## anation of [TiF5(H2O)]⁻ by F⁻ to [TiF6]²⁻ in aqueous media (leaving group H2O)
DLPNO-CCSD(T)/CBS//B3LYP-D4 plus ωB97M-V/SMD solvation with no outer waters results
remark: the same calculation in ωB97M-V/SMD missed its lab check; the method's mean absolute error on like measurements is 9.5 log units
log K for binding at 25 °C: 16.2

## wurtzite-structure AlN containing 16.7 at.% gallium and 16.7 at.% gadolinium relative to total cations, stress-free, one quasi-random Al32Ga8Gd8N48 cell, single domain
DFT-r2SCAN results
remark: the same calculation in r2SCAN+rVV10 missed its lab check
d33: 7.1 pm/V
d31: -3.1 pm/V
d15: -4.3 pm/V
clamped-film piezoelectric coefficient d33,f along c: 4.78 pm/V

## amorphous SiO2 with 4.1 OH per nm², reaction O-H* + Ru(tmm)(CO)3 → O-Ru(CO)3(tmm·H)* (Ru(tmm)(CO)3 = tricarbonyl(trimethylenemethane)ruthenium) at a full inhibitor layer of butanoic acid (bound by nPrCOOH + OH* → C4H7O2* + H2O; 3.4 per nm²), 1.45 nm² cell
HSE06-D3(BJ)//r²SCAN+rVV10 results
remark: not checked against measurements; one patch of a glass that a learned potential made; the slab has a lower form
adsorbed-product state energy with respect to the isolated reactants: 1.01 eV

## single silver atom on free-standing monolayer 1H-MoS2 with O in place of both S atoms of one column, where it lands, in a periodic sheet of 81 atoms
r²SCAN+rVV10 results
highest occupied level relative to vacuum on the atom side: -4.51 eV
LUMO level, with the atom-side vacuum level as zero: -4.32 eV

## polar orthorhombic (Pca21) Hf0.5Zr0.5O2 with Y on 12.5% of the cation sites, Ti on 6.25% of the cation sites and compensating vacancies on 3.12% of the O sites, stress-free, one quasi-random Hf13Zr13Y4Ti2O62 cell, single domain, axis 1 the long one and 3 along the polarization as counted from fluorite
DFT-r2SCAN results
remark: not checked against measurements
second-order elastic constant C11: 343 GPa
second-order elastic constant C22: 388 GPa
second-order elastic constant C33: 390 GPa
second-order elastic constant C23: 128 GPa
second-order elastic constant C13: 105 GPa
second-order elastic constant C12: 136 GPa

## Sb-doped tetragonal (P42/nmc) Hf0.5Zr0.5O2 with Sb on 6.25% of cation sites and compensating vacancies on 1.56% of O sites, stress-free, one quasi-random Hf15Zr15Sb2O63 cell
r²SCAN+rVV10 results
remark: not checked against measurements; the tetragonal cell is distorted, and is tetragonal only on average
average high-frequency dielectric constant ε∞: 5.00

## bare anatase TiO2(101), ordered monolayer of the thiol C4H10S (R-SH → RS* + H*, R = butyl, H* on a surface anion), 5.17 molecules per nm², 2 per cell
BEEF-vdW on rev-vdW-DF2 geometries results
remark: not checked against measurements; protons moved, so the layer isn't quite the equation's product
average reaction energy per adsorbate (uncoated surface and gas as reference, negative = favourable): -0.59 eV

## OH-terminated amorphous Al2O3 (7.2 OH nm⁻²), C atom (in C2H6In; bonded to 3 H and In; one of 2 alike) of reacted InMe3 (split into C2H6In (on O) and CH3 (on Al)), coverage 0.90 per nm²
HSE06 ΔSCF on r²SCAN+rVV10 geometries results
remark: not checked against measurements; one small patch, and a learned potential made the glass; the surface is metastable, as it has a lower form; other products may be lower
C 1s core-level shift relative to C bonded to 3 H and In in gas-phase InMe3: -0.81 eV

## aqueous Si-Ge scission with OH⁻ as the etching species (Si(GeH3)2(OH)-GeH3 cluster for SiGe), 3 further explicit waters, etchant at 1 mol/L, associative path
ωB97M-V/C-PCM//B3LYP-D4 results
remark: this method missed its lab check
Gibbs energy ΔG of the post-reactive complex relative to the reactants at infinite separation (25 °C): -87.9 kJ/mol

## gaseous MoCp(OMe), name: (cyclopentadienyl)(methoxo)molybdenum
ωB97X-D3(BJ) results
length of the shortest bond between central Mo and ligand C: 2.176 angstrom
longest center-to-ligand Mo–C distance: 2.327 angstrom
distance between Mo and O: 1.863 angstrom
Cg–Mo–O angle (Cg = Cp ring centroid): 175 °

## a-InGaZnO4 (cooling rate 3 K/ps), Ga atom (bonded to 5 O; 3.58 Å from the defect) at an O vacancy holding one H (charge -1; as H on metal; the missing O was bonded to 1 In, 1 Ga and 2 Zn; nearest metals Zn at 1.6 Å, Zn at 1.9 Å, Ga at 2.2 Å, In at 2.6 Å and Ga at 3.0 Å)
HSE06 on r²SCAN geometries results
remark: such values missed their lab check; a learned potential made the glass; metals trap two of the electrons, and in HSE06 such forms are almost never as stable as charge +1
gallium-71 quadrupolar coupling C_Q: -16.9 MHz

## Mo(110) (clean surface), reaction MoO2Cl2 → MoO2Cl* + Cl* at a full inhibitor layer of butyl(dimethylamino)dimethylsilane (bound by SiMe2(nBu)(NMe2) → SiC8H20N* + ½ H2; 2.0 per nm²), less one molecule per cell,, 1.54 nm² cell, gas at 10 Pa
transition-state theory on r²SCAN+rVV10 results
remark: not checked against measurements; an upper limit; with estimated vibrations
log10(net TOF / s⁻¹) at 250 °C, without competing reactions: 4.2
log10(net TOF / s⁻¹) at 400 °C, without competing reactions: 4.2
log10(net TOF / s⁻¹) at 550 °C, without competing reactions: 4.1

## 4-atom Mn cluster on the bare TiN(100) surface, lowest form found, unreacted with the surface
RPBE results
remark: the same calculation in r2SCAN+rVV10 missed its lab check
energy gain per atom on clustering of isolated adatoms (positive if clustering is favorable): 0.86 eV
detachment energy of one atom to an isolated adatom: 1.40 eV
per-atom atomisation energy of the adsorbed cluster into gas-phase atoms, leaving the clean slab: 1.88 eV
splitting energy into 2-atom + 2-atom adsorbed clusters: 1.55 eV

## the product complex of the gas-phase ligand exchange In(CH3)3 + AlH3 → InH(CH3)2 + AlH2(CH3), singlet
ωB97X-D3(BJ) results
entropy change from the isolated reactants at 298 K and 1 bar: -156.9 J/(mol K)
additional inter-reactant In–Al bond distance: 2.76 angstrom
Mayer bond order of the additional In–Al bond between the two reactants: 0.25
additional inter-reactant In–H bond distance: 1.96 angstrom
Mayer bond order of the additional In–H bond between the two reactants: 0.35
net Hirshfeld charge on the first reactant moiety: 0.06 e

## wurtzite-structure ZnO, (0001) film at +2% biaxial strain, uniform polarization reversal through the layered hexagonal structure
HSE06 on r²SCAN+rVV10 geometries results
theoretical bandgap energy (at the transition state): 2.86 eV

## SiCl3CH3 adsorbed on the Si-terminated (10-11) surface of hexagonal MoSi2
rev-vdW-DF2 results
change in zero-point vibrational energy (ZPVE) upon adsorption: 0.01 eV
Bader net charge Q_ads: -0.04 e
adsorbate-induced work function change, one adsorbate per 1.07 nm²: -0.08 eV
wavenumber of the stiffest harmonic adsorbate mode: 3036 cm⁻¹

## gaseous c-C4H2F6, name: 1,1,2,2,3,3-hexafluorocyclobutane
B2GP-PLYP-D3(BJ)//ωB97X-D3(BJ) results
vertical ionization energy: 11.97 eV

## dissociation of adsorbed N2O into adsorbed N2 and O on Rh(111)
harmonic transition-state theory on RPBE//rev-vdW-DF2 results
log₁₀(k_−1/s⁻¹), reverse step, per site with θ = 1 for each reacting adsorbate, T = 300 °C: -10.8
log10 γ at 300 °C, γ = reaction probability per gas-surface collision: -6.0

## TiAl (P4/mmm, no. 123), randomly placed Ti vacancies, 2.9 per 100 lattice sites, or 6% of the Ti sites
DFT-PBEsol results
density: 3.82 g/cc
volumetric strain with respect to the ideal crystal with an equal number of sites (error bar of at least 0.5 percentage points): -0.8 %

## short-circuited Mo(110)/Hf0.5Zr0.5O2(001)/Mo(110) capacitor with a polar Pca2_1 film, 8 cation planes thick, ordered alloy, bcc Mo strained to fit the film, abrupt single-domain model, polarization counted from cubic fluorite, with 1/2 O removed and 1/2 N added for each outermost cation at its top interface, polarized toward the top interface
LDA on r²SCAN+rVV10 geometries results
remark: not checked against measurements
electric field across the film thickness (negative when opposing the polarisation): -1.4 MV/cm

## SiI2N(CH3)2 adsorbed on Si-terminated NbSi2(10-12)
rev-vdW-DF2 results
remark: some starts fell apart, so it may be short-lived
smallest bond length between N of the adsorbate and Si of the surface: 2.01 angstrom
smallest bond length between Si of the adsorbate and Nb of the surface: 2.54 angstrom
shortest Si-Si bond length at the adsorbate/surface interface: 2.77 angstrom
smallest bond length between I of the adsorbate and Nb of the surface: 3.15 angstrom
longest carbon-nitrogen bond length in the adsorbate: 1.49 angstrom
d_N–Si of the adsorbed species: 1.90 angstrom

## surface reaction H2O(ads) + O(ads) → 2 OH(ads) on Cu(111)
harmonic transition-state theory on RPBE//rev-vdW-DF2 results
log₁₀(k_−1/s⁻¹), reverse step, per site with θ = 1 for each reacting adsorbate, T = 300 °C: 10.7

## Pt(CH2CHCH2)2* → Pt(CH2CHCH2)* + CH2CHCH2* step on the Si-terminated PtSi(011) surface, indexed with b < a < c
r²SCAN+rVV10//rev-vdW-DF2 results
remark: the same calculation in rev-vdW-DF2 missed its lab check
forward barrier Ea,fwd, referenced to the adsorbed reactant: 0.57 eV
energy of the activated complex relative to the reactant in the gas phase: -3.88 eV

## N_O defect in a-In-Ga-Zn-O with a cation ratio of In:Ga:Zn = 3:2:1, at an O site originally bonded to Ga at 1.97 Å, In at 2.12 Å, In at 2.19 Å, In at 2.22 Å
DFT-HSE06 results
remark: a learned potential made the glass; not checked against measurements, and a related check on crystals missed; the RPA puts such levels lower in energy; one site in one model
transition level ε(+/-) measured down from the CBM: 0.84 eV